In2Cu [I4/mcm], at 20 GPa | PBEsol | near-Fermi-level density of states (DOS, window half-width ≈ 0.2 eV): 0.310 states/eV per atom | enthalpy difference with respect to the Fm3̄m structure: -122.3 meV per atom